DFT results

Formula & Space group & Theory & Remark & net magnetic moment μ [μB/atom] \\
\hline
WSiO$_5$ & P4/n, no. 85 & r²SCAN & - & 0.00 \\
barium zirconium aluminum telluride Ba$_4$Zr$_4$Al$_{14}$Te & P2/m, no. 10 & GGA-PBEsol & - & 0.00 \\
lutetium cobalt germanide Lu$_5$Co$_4$Ge$_{10}$ & P4/mbm, no. 127 & r²SCAN & - & 0.00 \\
Hf2Tl2N & P-3m1 & r²SCAN & - & 0.00 \\
Cs$_{15}$Ca$_{16}$NiI$_{16}$Br$_{32}$ & Cm, no. 8 & r2SCAN0 & the magnetic order is undecided & 0.01 \\
Pt$_6$GeSi & I$\bar{4}$2m, no. 121 & r²SCAN & - & 0.00 \\
Ta8W7Au6 & C2/m & r²SCAN & - & 0.00 \\
Sr$_2$SnSiN$_4$ & P2$_1$, no. 4 & HSEsol & - & 0.00 \\
lanthanum thorium tantalum nitride La$_2$ThTa$_2$N$_6$ & I4/mmm, no. 139 & r²SCAN & - & 0.00 \\
thallium indium fluoride TlIn$_2$F$_7$ & Imm2, no. 44 & r2SCAN+rVV10 & - & 0.00 \\
La$_2$SnSb$_2$Te$_3$ & P4/nmm, no. 129 & r2SCAN+rVV10 & - & 0.00 \\
RbMo2O6 & Cmmm & r²SCAN & - & 0.00 \\